Compound & System & Functional & Remark & BE(Zr 3d5/2) relative to E$_{vac}$ of the surface prior to adsorption (single-line experimental calibration) [eV] \\
\hline
clean m-ZrO$_2$($\bar{1}$11) & surface Zr atom (bonded to 6 O, and to F of the adsorbate; 0.8 Å below the adsorbate-free surface's top heavy atom; one of 2 alike) beside intact adsorbed ClF3, adsorbed at an areal density of 0.75/nm² & HSE06 ΔSCF on r2SCAN+rVV10 geometries & its lab check passed, but had no case like this; its calibration, in a metal, may not carry over; at best metastable, as a reacted form is lower; less sure for a transition metal in a compound & 186.73 \\